Calculated properties

We ran DFT (PBEsol) on La/V co-substituted ZrO2 (monoclinic, P21/c) with cation fractions of 9.38% and 9.38%, respectively (zero pressure, one Zr26La3V3O64 SQS) (remark: not checked against measurements) and found that its shortest lattice parameter of the pseudocubic cell is 5.150 Å, its pseudocubic lattice parameter b_pc, with a_pc ≤ b_pc ≤ c_pc is 5.207 Å and its longest edge of the pseudocubic cell is 5.379 Å.

When Ge/Ti co-doped orthorhombic Pbcn Hf0.5Zr0.5O2 with 3.12% Ge and 3.12% Ti on the cation sites (zero pressure, one Hf15Zr15GeTiO64 SQS) is calculated with DFT (PBEsol) (remark: not checked against measurements), the shortest lattice parameter of the pseudocubic cell is 4.926 Å, the pseudocubic lattice parameter b_pc, with a_pc ≤ b_pc ≤ c_pc is 5.167 Å and the longest edge of the pseudocubic cell is 5.653 Å.

When Eu-doped monoclinic HfO2 (P21/c) with Eu on 18.8% of cation sites and charge-compensating vacancies on 4.69% of O sites (zero pressure, one Hf26Eu6O61 SQS) is calculated with DFT (r2SCAN) (remark: not checked against measurements), the shortest lattice parameter of the pseudocubic cell is 5.208 Å, the pseudocubic lattice parameter b_pc, with a_pc ≤ b_pc ≤ c_pc is 5.223 Å and the longest edge of the pseudocubic cell is 5.351 Å.

When tetragonal P42/nmc ZrO2 with Al substituting 12.5% of the cation sites and charge-compensating vacancies on 3.12% of the O sites (Zr28Al4O62 SQS supercell, one configuration, matched to the polar phase's (001) plane at +2% biaxial strain, own lowest-energy orientation) is calculated with DFT (r2SCAN) (remark: not checked against measurements; the tetragonal cell is distorted, and is tetragonal only on average), the shortest lattice parameter of the pseudocubic cell is 5.049 Å, the pseudocubic lattice parameter b_pc, with a_pc ≤ b_pc ≤ c_pc is 5.138 Å and the longest edge of the pseudocubic cell is 5.372 Å.

We ran DFT (LDA) on polar orthorhombic (Pca21) HfO2 with uncompensated vacancies on 1.56% of the O sites (clamped to the polar phase's (001) plane at 0% biaxial strain, in its own lowest orientation, Hf32O63 cell) (remark: not checked against measurements) and found that its shortest lattice parameter of the pseudocubic cell is 4.976 Å, its pseudocubic lattice parameter b_pc, with a_pc ≤ b_pc ≤ c_pc is 4.987 Å and its longest edge of the pseudocubic cell is 5.181 Å.

When polar Pca2₁ HfO2 containing Y on 12.5% of cation sites together with compensating O-site vacancies on 3.12% of O sites (Hf28Y4O62 SQS supercell, one configuration, matched to the polar phase's (001) plane at -2% biaxial strain, own lowest-energy orientation) is calculated with r2SCAN+rVV10 (remark: not checked against measurements), the shortest lattice parameter of the pseudocubic cell is 4.956 Å, the pseudocubic lattice parameter b_pc, with a_pc ≤ b_pc ≤ c_pc is 5.139 Å and the longest edge of the pseudocubic cell is 5.282 Å.

When P21/c-phase HfO2 doped with strontium (3.12% of cations), with oxygen vacancies on 1.56% of oxygen sites for charge compensation and on another 3.12% without compensation (zero pressure, one Hf31SrO61 SQS) is calculated with r2SCAN+rVV10 (remark: not checked against measurements), the shortest lattice parameter of the pseudocubic cell is 5.089 Å, the pseudocubic lattice parameter b_pc, with a_pc ≤ b_pc ≤ c_pc is 5.193 Å and the longest edge of the pseudocubic cell is 5.249 Å.

When Lu-substituted Pbca ZrO2 (antipolar orthorhombic), Lu/(all cations) = 6.25%, compensating O vacancy site fraction = 1.56% (Zr30Lu2O63 SQS supercell, one configuration, matched to the polar phase's (111) plane at -2% biaxial strain, own lowest-energy orientation) is calculated with r2SCAN+rVV10 (remark: not checked against measurements), the shortest lattice parameter of the pseudocubic cell is 5.009 Å, the pseudocubic lattice parameter b_pc, with a_pc ≤ b_pc ≤ c_pc is 5.075 Å and the longest edge of the pseudocubic cell is 5.227 Å.

We ran r2SCAN+rVV10 on Ca-substituted Pbca HfO2 (antipolar orthorhombic), Ca/(all cations) = 6.25%, compensating O vacancy site fraction = 3.12% (Hf30Ca2O62 SQS supercell, one configuration, matched to the polar phase's (001) plane at +2% biaxial strain, own lowest-energy orientation) (remark: not checked against measurements) and found that its shortest lattice parameter of the pseudocubic cell is 4.929 Å, its pseudocubic lattice parameter b_pc, with a_pc ≤ b_pc ≤ c_pc is 5.123 Å and its longest edge of the pseudocubic cell is 5.346 Å.

We ran r2SCAN+rVV10 on Ga-substituted Pbca Hf0.5Zr0.5O2 (antipolar orthorhombic), Ga/(all cations) = 12.5%, compensating O vacancy site fraction = 3.12% (Hf14Zr14Ga4O62 SQS supercell, one configuration, matched to the polar phase's (001) plane at -2% biaxial strain, own lowest-energy orientation) (remark: not checked against measurements) and found that its shortest lattice parameter of the pseudocubic cell is 4.915 Å, its pseudocubic lattice parameter b_pc, with a_pc ≤ b_pc ≤ c_pc is 5.146 Å and its longest edge of the pseudocubic cell is 5.197 Å.

When antipolar orthorhombic (Pbca) HfO2 with Al on 6.25% of the cation sites and H on 3.12% of the anion sites (stress-free, one quasi-random Hf30Al2O62H2 cell) is calculated with DFT (PBEsol) (remark: not checked against measurements), the shortest lattice parameter of the pseudocubic cell is 4.973 Å, the pseudocubic lattice parameter b_pc, with a_pc ≤ b_pc ≤ c_pc is 5.011 Å and the longest edge of the pseudocubic cell is 5.186 Å.

We ran r2SCAN+rVV10 on Pca2₁ ZrO2 with 12.5% Ce on the cation sites (Zr28Ce4O64 SQS supercell, one configuration, matched to the polar phase's (001) plane at 0% biaxial strain, own lowest-energy orientation) (remark: not checked against measurements) and found that its shortest lattice parameter of the pseudocubic cell is 5.112 Å, its pseudocubic lattice parameter b_pc, with a_pc ≤ b_pc ≤ c_pc is 5.141 Å and its longest edge of the pseudocubic cell is 5.307 Å.

We ran DFT (r2SCAN) on polar Pca2₁ HfO2 containing Gd on 6.25% of cation sites together with compensating O-site vacancies on 1.56% of O sites (Hf30Gd2O63 SQS supercell, one configuration, matched to the polar phase's (001) plane at -3% biaxial strain, own lowest-energy orientation) (remark: not checked against measurements) and found that its shortest lattice parameter of the pseudocubic cell is 4.898 Å, its pseudocubic lattice parameter b_pc, with a_pc ≤ b_pc ≤ c_pc is 5.109 Å and its longest edge of the pseudocubic cell is 5.326 Å.

When antipolar orthorhombic (Pbca) ZrO2 with Se on 3.12% of the anion sites (Zr32O62Se2 supercell, zero stress) is calculated with r2SCAN+rVV10 (remark: not checked against measurements), the shortest lattice parameter of the pseudocubic cell is 5.079 Å, the pseudocubic lattice parameter b_pc, with a_pc ≤ b_pc ≤ c_pc is 5.114 Å and the longest edge of the pseudocubic cell is 5.305 Å.

When Mg-substituted Pbca Hf0.5Zr0.5O2 (antipolar orthorhombic), Mg/(all cations) = 6.25%, compensating O vacancy site fraction = 3.12% (Hf15Zr15Mg2O62 SQS supercell, one configuration, matched to the polar phase's (001) plane at -2% biaxial strain, own lowest-energy orientation) is calculated with DFT (PBEsol) (remark: not checked against measurements), the shortest lattice parameter of the pseudocubic cell is 4.939 Å, the pseudocubic lattice parameter b_pc, with a_pc ≤ b_pc ≤ c_pc is 5.110 Å and the longest edge of the pseudocubic cell is 5.215 Å.

When ferroelectric orthorhombic (Pca2_1) Hf0.5Zr0.5O2 with 1.56% uncompensated oxygen vacancies (per O site) (Hf16Zr16O63 SQS supercell, one configuration, matched to the polar phase's (111) plane at 0% biaxial strain, own lowest-energy orientation) is calculated with r2SCAN+rVV10 (remark: not checked against measurements), the shortest lattice parameter of the pseudocubic cell is 5.042 Å, the pseudocubic lattice parameter b_pc, with a_pc ≤ b_pc ≤ c_pc is 5.055 Å and the longest edge of the pseudocubic cell is 5.249 Å.

We ran DFT (LDA) on polar orthorhombic (Pca21) ZrO2 with La on 6.25% of the cation sites and Nb on 6.25% of the cation sites (Zr28La2Nb2O64 SQS supercell, one configuration, matched to the polar phase's (001) plane at 0% biaxial strain, own lowest-energy orientation) (remark: not checked against measurements) and found that its shortest lattice parameter of the pseudocubic cell is 5.052 Å, its pseudocubic lattice parameter b_pc, with a_pc ≤ b_pc ≤ c_pc is 5.065 Å and its longest edge of the pseudocubic cell is 5.231 Å.

We ran DFT (r2SCAN) on antipolar orthorhombic (Pbca) ZrO2 with Si on 6.25% of the cation sites and Sn on 6.25% of the cation sites (stress-free, one quasi-random Zr28Si2Sn2O64 cell) (remark: not checked against measurements) and found that its shortest lattice parameter of the pseudocubic cell is 5.017 Å, its pseudocubic lattice parameter b_pc, with a_pc ≤ b_pc ≤ c_pc is 5.100 Å and its longest edge of the pseudocubic cell is 5.229 Å.

When Al-doped monoclinic Hf0.25Zr0.75O2 (P21/c) with Al on 6.25% of cation sites and charge-compensating vacancies on 1.56% of O sites (zero pressure, one Zr23Hf7Al2O63 SQS) is calculated with DFT (r2SCAN) (remark: not checked against measurements), the shortest lattice parameter of the pseudocubic cell is 5.142 Å, the pseudocubic lattice parameter b_pc, with a_pc ≤ b_pc ≤ c_pc is 5.169 Å and the longest edge of the pseudocubic cell is 5.326 Å.

We ran r2SCAN+rVV10 on antipolar orthorhombic (Pbca) Hf0.5Zr0.5O2 with N on 3.12% of the anion sites and compensating vacancies on 1.56% of the O sites (clamped to the polar phase's (111) plane at +2% biaxial strain, in its own lowest orientation, one quasi-random Hf16Zr16O61N2 cell) (remark: not checked against measurements) and found that its shortest lattice parameter of the pseudocubic cell is 5.077 Å, its pseudocubic lattice parameter b_pc, with a_pc ≤ b_pc ≤ c_pc is 5.115 Å and its longest edge of the pseudocubic cell is 5.280 Å.

We ran DFT (PBEsol) on polar Pca2₁ ZrO2 containing Ga on 6.25% of cation sites together with compensating O-site vacancies on 1.56% of O sites (Zr30Ga2O63 SQS supercell, one configuration, matched to the polar phase's (001) plane at +1% biaxial strain, own lowest-energy orientation) (remark: not checked against measurements) and found that its shortest lattice parameter of the pseudocubic cell is 5.015 Å, its pseudocubic lattice parameter b_pc, with a_pc ≤ b_pc ≤ c_pc is 5.091 Å and its longest edge of the pseudocubic cell is 5.300 Å.

When antipolar orthorhombic (Pbca) Hf0.5Zr0.5O2 with Gd on 12.5% of the cation sites and compensating vacancies on 3.12% of the O sites (clamped to the polar phase's (001) plane at 0% biaxial strain, in its own lowest orientation, one quasi-random Hf14Zr14Gd4O62 cell) is calculated with DFT (PBEsol) (remark: not checked against measurements), the shortest lattice parameter of the pseudocubic cell is 5.080 Å, the pseudocubic lattice parameter b_pc, with a_pc ≤ b_pc ≤ c_pc is 5.122 Å and the longest edge of the pseudocubic cell is 5.257 Å.

We ran DFT (r2SCAN) on antipolar orthorhombic (Pbca) HfO2 with Ca on 3.12% of the cation sites and Ta on 6.25% of the cation sites (stress-free, one quasi-random Hf29Ta2CaO64 cell) (remark: not checked against measurements) and found that its shortest lattice parameter of the pseudocubic cell is 5.006 Å, its pseudocubic lattice parameter b_pc, with a_pc ≤ b_pc ≤ c_pc is 5.065 Å and its longest edge of the pseudocubic cell is 5.229 Å.

When polar Pca2₁ HfO2 containing Y on 6.25% of cation sites together with compensating O-site vacancies on 1.56% of O sites (Hf30Y2O63 SQS supercell, one configuration, matched to the polar phase's (111) plane at +2% biaxial strain, own lowest-energy orientation) is calculated with DFT (r2SCAN) (remark: not checked against measurements), the shortest lattice parameter of the pseudocubic cell is 5.090 Å, the pseudocubic lattice parameter b_pc, with a_pc ≤ b_pc ≤ c_pc is 5.121 Å and the longest edge of the pseudocubic cell is 5.305 Å.

When Pca2₁ HfO2 with 12.5% Ti on the cation sites (Hf28Ti4O64 SQS supercell, one configuration, matched to the polar phase's (111) plane at +2% biaxial strain, own lowest-energy orientation) is calculated with DFT (r2SCAN) (remark: not checked against measurements), the shortest lattice parameter of the pseudocubic cell is 5.022 Å, the pseudocubic lattice parameter b_pc, with a_pc ≤ b_pc ≤ c_pc is 5.061 Å and the longest edge of the pseudocubic cell is 5.325 Å.

We ran DFT (PBEsol) on antipolar orthorhombic (Pbca) Hf0.5Zr0.5O2 with Al on 12.5% of the cation sites and compensating vacancies on 3.12% of the O sites (clamped to the polar phase's (111) plane at -2% biaxial strain, in its own lowest orientation, one quasi-random Hf14Zr14Al4O62 cell) (remark: not checked against measurements) and found that its shortest lattice parameter of the pseudocubic cell is 4.948 Å, its pseudocubic lattice parameter b_pc, with a_pc ≤ b_pc ≤ c_pc is 5.000 Å and its longest edge of the pseudocubic cell is 5.168 Å.

When the antipolar Pbca phase of Hf0.5Zr0.5O2 with Zn and W substituted on 6.25% and 6.25% of the cation sites, respectively (zero pressure, one Hf14Zr14Zn2W2O64 SQS) is calculated with DFT (LDA) (remark: not checked against measurements), the shortest lattice parameter of the pseudocubic cell is 4.948 Å, the pseudocubic lattice parameter b_pc, with a_pc ≤ b_pc ≤ c_pc is 5.005 Å and the longest edge of the pseudocubic cell is 5.172 Å.

When Sc-substituted Pbca Hf0.25Zr0.75O2 (antipolar orthorhombic), Sc/(all cations) = 12.5%, compensating O vacancy site fraction = 3.12% (zero pressure, one Zr21Hf7Sc4O62 SQS) is calculated with r2SCAN+rVV10 (remark: not checked against measurements), the shortest lattice parameter of the pseudocubic cell is 5.034 Å, the pseudocubic lattice parameter b_pc, with a_pc ≤ b_pc ≤ c_pc is 5.102 Å and the longest edge of the pseudocubic cell is 5.210 Å.

When the antipolar Pbca phase of HfO2 with Al and W substituted on 6.25% and 3.12% of the cation sites, respectively (zero pressure, one Hf29Al2WO64 SQS) is calculated with DFT (LDA) (remark: not checked against measurements), the shortest lattice parameter of the pseudocubic cell is 4.921 Å, the pseudocubic lattice parameter b_pc, with a_pc ≤ b_pc ≤ c_pc is 4.983 Å and the longest edge of the pseudocubic cell is 5.149 Å.

We ran r2SCAN+rVV10 on tetragonal (P42/nmc) Hf0.25Zr0.75O2 with Ga on 12.5% of the cation sites and compensating vacancies on 3.12% of the O sites (stress-free, one quasi-random Zr21Hf7Ga4O62 cell) (remark: not checked against measurements; the tetragonal cell is distorted, and is tetragonal only on average) and found that its shortest lattice parameter of the pseudocubic cell is 5.057 Å, its pseudocubic lattice parameter b_pc, with a_pc ≤ b_pc ≤ c_pc is 5.083 Å and its longest edge of the pseudocubic cell is 5.146 Å.

We ran DFT (PBEsol) on tetragonal (P42/nmc) ZrO2 with Y on 6.25% of the cation sites and Cl on 3.12% of the anion sites (stress-free, one quasi-random Zr30Y2O62Cl2 cell) (remark: not checked against measurements) and found that its shortest lattice parameter of the pseudocubic cell is 5.123 Å, its pseudocubic lattice parameter b_pc, with a_pc ≤ b_pc ≤ c_pc is 5.142 Å and its longest edge of the pseudocubic cell is 5.250 Å.

When (Si, Sn)-codoped t-HfO2 (P42/nmc) with dopants on 6.25% and 6.25% of cation sites, respectively (zero pressure, one Hf28Si2Sn2O64 SQS) is calculated with DFT (PBEsol) (remark: not checked against measurements; the tetragonal cell is distorted, and is tetragonal only on average), the shortest lattice parameter of the pseudocubic cell is 5.030 Å, the pseudocubic lattice parameter b_pc, with a_pc ≤ b_pc ≤ c_pc is 5.064 Å and the longest edge of the pseudocubic cell is 5.241 Å.